Simulation summary

Bi3FeMo2O12 (bismuth iron molybdenum oxide) (No. 15) by Meep, on r2SCAN+U with the gap of HSE06 => wire grid polarizer contrast ratio at 365 nm 0.9 dB, TM transmittance of the wire-grid polarizer at 365 nm 96 %
Ca11Cd4In9 (Cmmm) by Meep, on r2SCAN => wire grid polarizer contrast ratio at 365 nm 20.6 dB, TM transmittance of the wire-grid polarizer at 365 nm 65 %
La3B2N4 (Immm) by Meep, on r2SCAN+rVV10 => wire grid polarizer contrast ratio at 365 nm 10.9 dB, TM transmittance of the wire-grid polarizer at 365 nm 77 %
HfBi intermetallic (No. 63) by Meep, on r2SCAN => wire grid polarizer contrast ratio at 365 nm 37.9 dB, TM transmittance of the wire-grid polarizer at 365 nm 64 %
In2Ta3Cl9 (C2/m) by Meep, on r2SCAN with the gap of HSE06 => wire grid polarizer contrast ratio at 365 nm 11.4 dB, TM transmittance of the wire-grid polarizer at 365 nm 76 %
LaScSi (I4/mmm) by Meep, on r2SCAN => wire grid polarizer contrast ratio at 365 nm 24.0 dB, TM transmittance of the wire-grid polarizer at 365 nm 65 %
V2Cu (P21/m) by Meep, on r2SCAN => wire grid polarizer contrast ratio at 365 nm 36.2 dB, TM transmittance of the wire-grid polarizer at 365 nm 67 %
Co(SO4)F (No. 2) by Meep, on r2SCAN+rVV10 with the gap of HSE06 => wire grid polarizer contrast ratio at 365 nm 11.9 dB, TM transmittance of the wire-grid polarizer at 365 nm 72 %
HoFe2Ge2 (I4/mmm) by Meep, on r2SCAN => wire grid polarizer contrast ratio at 365 nm 23.9 dB, TM transmittance of the wire-grid polarizer at 365 nm 66 %
Y8C3N (No. 166) by Meep, on r2SCAN+rVV10 => wire grid polarizer contrast ratio at 365 nm 16.0 dB, TM transmittance of the wire-grid polarizer at 365 nm 67 %
Mg3NiO4 (magnesium nickel oxide) (No. 221) by Meep, on r2SCAN+U with the gap of HSE06 => wire grid polarizer contrast ratio at 365 nm 0.0 dB, TM transmittance of the wire-grid polarizer at 365 nm 96 %
Sc3Cu3Zn intermetallic (No. 63) by Meep, on r2SCAN => wire grid polarizer contrast ratio at 365 nm 20.4 dB, TM transmittance of the wire-grid polarizer at 365 nm 64 %
Ca2N (calcium nitride) (No. 166) by Meep, on r2SCAN => wire grid polarizer contrast ratio at 365 nm 14.7 dB, TM transmittance of the wire-grid polarizer at 365 nm 67 %
Sr2Pd2Sn intermetallic (No. 43) by Meep, on r2SCAN => wire grid polarizer contrast ratio at 365 nm 16.6 dB, TM transmittance of the wire-grid polarizer at 365 nm 61 %
Y3GaN (yttrium gallium nitride) (No. 221) by Meep, on r2SCAN => wire grid polarizer contrast ratio at 365 nm 20.3 dB, TM transmittance of the wire-grid polarizer at 365 nm 64 %
AlWO4 (aluminum tungsten oxide) (No. 12) by Meep, on r2SCAN+U with the gap of HSE06 => wire grid polarizer contrast ratio at 365 nm 1.3 dB, TM transmittance of the wire-grid polarizer at 365 nm 95 %
Sr3VO6 (strontium vanadium oxide) (No. 36) by Meep, on r2SCAN with the gap of HSE06 => wire grid polarizer contrast ratio at 365 nm 0.1 dB, TM transmittance of the wire-grid polarizer at 365 nm 95 %
MgTa2O6 (P42/mnm) by Meep, on r2SCAN with the gap of HSE06 => wire grid polarizer contrast ratio at 365 nm 0.0 dB, TM transmittance of the wire-grid polarizer at 365 nm 96 %
Sc2Pt intermetallic (No. 62) by Meep, on r2SCAN => wire grid polarizer contrast ratio at 365 nm 24.6 dB, TM transmittance of the wire-grid polarizer at 365 nm 66 %
BaGaBi2 intermetallic (No. 15) by Meep, on r2SCAN => wire grid polarizer contrast ratio at 365 nm 27.9 dB, TM transmittance of the wire-grid polarizer at 365 nm 67 %
Nd3ThN4 (Cmmm) by Meep, on r2SCAN => wire grid polarizer contrast ratio at 365 nm 10.4 dB, TM transmittance of the wire-grid polarizer at 365 nm 74 %
ZrTiAs2 (zirconium titanium arsenide) (No. 164) by Meep, on r2SCAN => wire grid polarizer contrast ratio at 365 nm 28.6 dB, TM transmittance of the wire-grid polarizer at 365 nm 65 %
Hf3CuSi3 (hafnium copper silicide) (No. 12), gap: HSE06, wavelength: 365, period: 100, width: 30, height: 150 by an index that was given by hand (remark: with an index that was given by hand) => wire grid polarizer contrast ratio at 365 nm 31.8 dB, TM transmittance of the wire-grid polarizer at 365 nm 67 %, real part of the film's complex refractive index at 365 nm 2.48, optical constant k of the film at 365 nm 3.02
Cu2HgO4 (copper mercury oxide) (No. 14) by Meep, on r2SCAN with the gap of HSE06 => wire grid polarizer contrast ratio at 365 nm 16.8 dB, TM transmittance of the wire-grid polarizer at 365 nm 69 %